DFT results

Q: What does HSE12s give for a (010)-oriented surface of RaS2 in C2/c, monoclinic (d_slab = 7.2 Å)?
A: The E_vac − E_CBM is 1.50 eV.

Task: estimate the DFT (LDA) result for a (100)-oriented surface of Li2CN2 (dilithium cyanamide) in I4/mmm, tetragonal (d_slab = 5.5 Å).
Answer: E_vac − E_CBM 1.75 eV

Task: estimate the MS1 result for the (001) surface of TlHgCl3 in Pnma (13.9 Å film).
Answer: E_vac − E_CBM 3.37 eV

Q: What does DFT-r2SCAN give for a (11-20)-oriented surface of RbLiTeCl6 in P312, trigonal (d_slab = 9.9 Å)?
A: The E_vac − E_CBM is 4.53 eV.

Q: What does AM05 give for a neutral sulfur antisite on the tellurium site in a sheet of Bi2STeI2 (36-atom supercell) (remark: doubtful)?
A: The E_vac − E_CBM is 4.56 eV.

Task: estimate the DFT-r2SCAN result for a (110)-oriented surface of BaAgInP2 in C2/m, monoclinic (d_slab = 8.1 Å).
Answer: E_vac − E_CBM 2.43 eV

Q: What does r2SCAN+SOC give for a (10-11)-oriented surface of Ti2Se3 in R-3c, rhombohedral (d_slab = 5.2 Å)?
A: The E_vac − E_CBM is 4.71 eV.

Q: What does WC give for the (010) surface of In2SnMoO8 in Cmmm (10.4 Å film)?
A: The E_vac − E_CBM is 6.31 eV.